chalcopyrite-type CuPN$_2$, $\mathrm{Al_{P}}$, on 1 of 8 sublattice sites / HSE06 / calculated widest gap in the density of states around E$_F$ 2.637 eV / calculated E$_{LUMO}$ − E$_{HOMO}$ 0.000 eV / cell spin magnetic moment 2 μ_B / highest spin magnetic moment among all atomic sites 0.205 μ_B
Be2SnSiAs4 in I-4 / DSH / calculated widest gap in the density of states around E$_F$ 1.366 eV / calculated E$_{LUMO}$ − E$_{HOMO}$ 1.366 eV